When a neutral missing Si atom (next to 2 Co and 2 Ni) in Co₃NiSi₈ (#65) (supercell size: 24 atoms, reference: pure elements) is calculated with DFT (PBE) (remark: doubtful: it includes the strain energy of another functional's geometry), the ΔE_f is 2.24 eV.
When a neutral Zr vacancy in Zr3TiC4 (Pm-3m) (32-atom cell, from the pure elements) is calculated with DFT (PBEsol), the ΔE_f is 9.38 eV.
When a neutral missing Sc atom (6-fold site) in ordered ScGa₀.₅Al₀.₅O₃ (#8) (supercell size: 30 atoms, reference: pure elements) is calculated with DFT (PBEsol), the ΔE_f is 11.84 eV.
When a neutral missing Mg atom in MgZn₂As₂P₄ (#111) (supercell size: 36 atoms, reference: pure elements) is calculated with DFT (r2SCAN), the ΔE_f is 1.74 eV.